Formula  Symmetry  observed  Functional  Result
rubidium strontium telluride (Rb2Sr8Te9)  R-3m, no. 166  -  vdW-DF-cx  density 4.68 g/cc; energy above the convex hull of competing phases 53 meV atom⁻¹
CsLi3MgTe3  Cmme  -  r²SCAN+rVV10  G 15 GPa; Young's modulus E 36 GPa
auricupride (Cu3Au)  -  Cu3Au (fcc, Fm-3m): Young's modulus 114.74 GPa (polycrystal)  r2SCAN  G 53 GPa; Young's modulus E 142 GPa
Pt-In compound PtIn  C2/m, no. 12  -  r2SCAN  ΔEf -0.57 eV/atom
lithium calcium ruthenium silicide (Li2CaRuSi)  P4/nmm, no. 129  -  r2SCAN  magnetic moment per atom 0.00 μ_B/atom
In5Al3(BO3)8  R-3, no. 148  -  r2SCAN  ΔEf -2.53 eV/atom
SbAs3O6  P21, no. 4  -  r²SCAN+rVV10  magnetic moment per atom 0.00 μ_B/atom
Mn-Ga-Al-Sn compound Mn8Ga2Al7Sn  P4/nmm, no. 129  -  r2SCAN  ΔEf -0.26 eV/atom